Simulation summary

- C13H13N3O3 (P-1): r²SCAN+rVV10 shifted to the HSE06 gap refractive index at long wavelengths 1.99, electronic permittivity 3.96, refractive index at 589 nm 2.44, birefringence at long wavelengths 0.840, birefringence at 589 nm 1.716, onset of direct absorption at 1 per μm 2.02 eV
- C6H8N2O2S (P-1): r²SCAN+rVV10 nearest neighbours (C–H) 1.09 Å, nearest neighbours (C–O) 1.21 Å, nearest neighbours (C–N) 1.36 Å, nearest neighbours (C–S) 1.79 Å
- Tl2SmErS4 (P2/m): r²SCAN+rVV10 (remark: 4f levels left out) energy above hull 4 meV/atom, density 6.82 g/cm³, formation energy with spin-orbit coupling -1.684 eV/atom
- beta-zinc metaphosphate: r²SCAN energy above hull 15 meV/atom, cohesive energy 5.01 eV/atom, density 3.11 g/cm³; vs expt.: ZnP2O6 (amorphous): density = 2.88 g/cm³ (melt-quenched glass)